amorphous-phase MgSiO₃, reaction Si-O + HBr → Si-Br + H-O of one molecule with one Si-O bond, for the bond that gave the lowest TS in the search by PBE0-D3(BJ) on r2SCAN+rVV10 geometries (remark: barely checked against measurements; a learned potential made the glass; probably about 0.2 eV too low, to judge by coupled cluster on molecules; the search is unsure in glasses with a metal; the molecule may have easier ways to react; a higher saddle may lie on the way; includes the molecule's move from another atom, where it may react more easily) => ΔE‡ relative to the molecule's lowest minimum beside the bond 0.04 eV
monoclinic hafnium oxide (P2₁/c), W at the Hf position adjacent to an O interstitial, charge state -1, total spin 1/2, approximate point group C1 by HSE06 => net unpaired spin on all hafnium atoms combined 0.02 electrons, net unpaired spin on all oxygen atoms combined 0.20 electrons, net unpaired spin on all tungsten atoms combined 0.77 electrons
amorphous multicomponent oxide with In, Ga and Zn cations in a mole ratio of 1:2:1, O atom (bonded to 2 In and 2 Ga at 1.91 to 2.38 Å), quenched, defect-free, sample ID 5 by HSE06 on r2SCAN geometries (remark: such values missed their lab check; a learned potential made the glass) => C_Q(¹⁷O) 3.97 MHz
amorphous multicomponent oxide with In, Ga and Zn cations in a mole ratio of 2:1:3, O atom (bonded to 4 Zn; 2.65 Å from the defect) at an O vacancy holding one H (charge -1; as H on metal; the missing O was bonded to 2 In and 2 Zn; nearest metals Zn at 1.5 Å, In at 1.7 Å, Zn at 2.1 Å, In at 2.5 Å and In at 3.5 Å) by LAK on r2SCAN geometries (remark: such values missed their lab check; a learned potential made the glass; it may ionize in a larger cell; metals trap two of the electrons, and in HSE06 such forms are almost never as stable as charge +1; the sign means little, as η is near 1) => C_Q(¹⁷O) 1.22 MHz
amorphous In-Zn oxide (In:Zn = 1:2), O atom (neighbours Zn at 1.99 Å (which has 4 O), Zn at 2.02 Å (3 O), In at 2.08 Å (4 O), Zn at 2.20 Å (4 O); 2.52 Å from the defect) at an O vacancy holding one H (charge +1; as H on metal; the missing O was bonded to 1 In and 3 Zn; nearest metals Zn at 1.7 Å, In at 1.9 Å, Zn at 2.2 Å, Zn at 2.7 Å and In at 3.3 Å) by HSE06 on r2SCAN geometries (remark: such values missed their lab check; a learned potential made the glass) => C_Q(¹⁷O) -2.20 MHz, quadrupolar asymmetry 0.68
an extra W atom in amorphous TiO2, charge +6, mean over cells' lowest sites by r²SCAN (remark: this method missed its lab check; a learned potential made the glass) => NN distance around W 1.75 Å
clean Cu(111), C atom (bonded to H, 2 C and Ru; one of 5 alike) of intact adsorbed RuCpEt(CO)2, 1.14 nm⁻² coverage by r2SCAN on r2SCAN+rVV10 geometries => net Bader charge of the carbon atom in the ground state -0.12 e, CLS_max − CLS_min for C 1s over like atoms (initial state) 0.10 eV
In-Zn-O in the amorphous phase (In:Zn at. ratio 2:1), O atom (bonded to 3 In and 1 Zn; 2.66 Å from the defect) at an O vacancy holding one H (charge +1; as H on metal; the missing O was bonded to 4 In; nearest metals In at 1.9 Å, In at 2.1 Å, In at 2.4 Å, In at 2.6 Å and In at 3.3 Å) by LAK on r2SCAN geometries (remark: such values missed their lab check; a learned potential made the glass; the sign means little, as η is near 1) => C_Q(¹⁷O) -2.28 MHz
1T-hafnium disulfide, K at the Hf position by r2SCAN+rVV10 with HSE06 band edges (remark: a lower state may be missing) => (3−/−) thermodynamic transition level above the valence band edge 0.85 eV, (3−/−) thermodynamic transition level below the conduction band edge 1.00 eV
Ga-Zn-O in the amorphous phase (Ga:Zn at. ratio 5:1), O atom (bonded to 3 Ga; 2.87 Å from the defect) at interstitial H (charge -1; as a hydroxyl; nearest metals Zn at 2.5 Å, Ga at 2.5 Å, Ga at 2.5 Å, Ga at 2.6 Å and Ga at 2.8 Å) by HSE06 on r2SCAN geometries (remark: such values missed their lab check; a learned potential made the glass; metals trap two of the electrons; includes a lasting rearrangement of the glass) => C_Q(¹⁷O) 5.41 MHz
adsorbed cyclo-C(CHO)CHCHCHCH on the (100) surface of rhodium by rev-vdW-DF2 (remark: this method missed its lab check) => reaction energy to form it from the gases H₂O, CH₄ and H₂ 4.66 eV
beta-silicon nitride, Mg at the Si position adjacent to a Si-on-N antisite defect, on N bonded to 3 Si at 1.73 Å on average, magnetization 0 μB per cell at charge +1 and 1 μB per cell at charge 0 by HISS (remark: such barriers missed their lab check, and real ones can be far lower) => Marcus barrier height for electron trapping at the defect with charge +1 1.04 eV, height of the crossing point above the initial-state minimum in the configuration coordinate diagram, hole capture at q = 0 2.08 eV, hole capture barrier from Marcus theory (initial charge state 0) 1.38 eV
amorphous Ga-Zn oxide (Ga:Zn = 1:2), O atom (neighbours Ga at 1.84 Å (which has 4 O), Zn at 1.91 Å (3 O), Zn at 1.92 Å (4 O); 3.41 Å from the defect) at an O vacancy (charge +2; the missing O was bonded to 1 Ga and 3 Zn; nearest metals Zn at 2.3 Å, Zn at 2.8 Å, Zn at 3.3 Å, Zn at 3.3 Å and Zn at 3.6 Å), 1 eV broadening, energy scale calibrated to ZnO's measured peak by r2SCAN with half a core hole (remark: such values missed their lab check; a learned potential made the glass; includes a lasting rearrangement of the glass) => O K-edge absorption threshold (taken at a cross-section of 0.25 Mb) 532.25 eV, O K-edge XAS centroid (528–548 eV) 539.03 eV, energy position of peak 1 of 4 in the O K-edge X-ray absorption near-edge structure 534.5 eV, E_peak (O K-edge XAS, 2nd of 4 peaks) 538.1 eV, O K-edge absorption peak energy (3rd of 4 peaks) 543.4 eV, O K-edge XANES peak energy (peak 4 of 4) 546.6 eV
O-site Cl dopant in amorphous InGaZnO (In/Ga/Zn = 2/3/1), O site originally coordinated by two Ga (1.88, 2.02 Å), Zn (2.12 Å) and In (2.22 Å), EF at the CBM, referenced to ½Cl₂ and ½O₂ by HSE06 (relaxed in HSE06) (remark: a learned potential made the glass; not checked against measurements; one site in one model; includes a lasting rearrangement of the glass) => energy required to form the defect in charge state +1 2.33 eV
clean Pt(111), ordered monolayer of the phosphonic acid C11H23O3P (R-PO(OH)2 → RPO3H* + ½ H2, R = undec-10-enyl), surface density 3.75 molecules per nm², 1 in each cell by optB88-vdW on rev-vdW-DF2 geometries (remark: not checked against measurements) => reaction energy per molecule relative to the uncoated surface and gas-phase molecules (negative = favorable) -2.09 eV
SiO₂ in a low-density amorphous state, reaction Si-O + HCl → Si-Cl + H-O of one molecule with one Si-O bond, scission of a representative 1.63 Å bond, with 4 O around the attacked silicon and 2 Si subtending 127° at the leaving oxygen by r2SCAN+rVV10 (remark: this method missed its lab check on reaction energies; the glass is a bond-switching model) => reaction energy relative to the gas-phase molecule and the pristine glass (negative = exothermic) 1.10 eV